* bare α-quartz SiO2(0001), closed by siloxane bridges, band of the Si-O stretch of O bonded to Hf and Si (one mode per cell) at the reacting site after the step HfCl4 → HfCl3* + Cl*, 1.4 nm² cell: rev-vdW-DF2 (remark: not checked against measurements; the product may have lower forms) IR intensity per cell with the field normal to the surface 200 km/mol